Simulation summary

Crystal; Space group; System; Functional; Remark; Result
Zn₄Sn₄PNAs₆; P1; -; PBEsol; -; "density 5.576 g/cm³; mean distance to the nearest neighbour 2.316 Å; lattice constant a 6.919 Å; lattice constant b 6.956 Å; lattice constant c 8.059 Å; mean distance from P to its 4 nearest neighbours 2.414 Å"
HfZrPt₂Pd₄; P4/mmm; -; PBEsol; -; "density of states within about 0.4 eV of the Fermi level 0.425 states/eV per atom; energy of mixing from HfPtPd2 and ZrPtPd2 in the P4/mmm structure 1.108 meV/atom"
Ta₃RhCo₈; P2/m; Ta-site vanadium (next to 12 Co), 1/6 substitution; LDA; -; density of states within about 0.4 eV of the Fermi level 1.073 states/eV per atom
TiTaNi₂Si₄; Pmm2; -; HSE12; -; calculated band gap 0.00 eV
TiWP2; P-3m1; -; r²SCAN; -; energy of formation -0.82 eV per atom
Ti₅Ga₂Sn; Fmmm; neutral Sn-on-Ti antisite defect (site 3 of 3), 32-atom cell, μi = μi(pure element); MACE-MPA-0 (machine-learned potential); -; defect formation energy 0.99 eV
In₂Al₂BAs₅; R3m; neutral In monovacancy (site 1 of 2), 40-atom supercell; r²SCAN; doubtful: the moment doesn't fit the electron count, so bands are partly filled on this k-mesh; "net spin moment of the cell 0.640 μB; largest spin moment on one atom 0.093 μB"
MgHgZn₂S₄; R3m; -; PBEsol; -; "elastic constant C13 44.83 GPa; elastic constant C33 120.1 GPa; elastic constant C44 18.52 GPa; Poisson's ratio (Hill average) 0.347; longitudinal speed of sound in a polycrystal 4.543 km/s; transverse speed of sound in a polycrystal 2.200 km/s"
Cs5F4Cl; C2/m; -; LDA; -; "calculated widest gap near the Fermi level 4.893 eV; calculated gap between filled and empty levels 4.893 eV"
MnAu3; P63/mmc; (0001) surface, 7.0 Å film; PBEsol; "not the ground state; doubtful"; "density of states within about 0.2 eV of the Fermi level 0.407 states/eV per atom; spin polarisation near the Fermi level -31.79 %"
NiAs-type PtSn; P6₃/mmc; Sn-site Ge, 6.25% Ge-doped; r²SCAN; -; "lattice constant a 4.119 Å; lattice constant c 5.471 Å; mean distance from the doped site to its 6 nearest neighbours 2.660 Å; change in volume per atom -0.988 %"
Cu₄ZrS₄; I4̄2m; -; PBEsol; -; elastic Debye temperature 349.6 K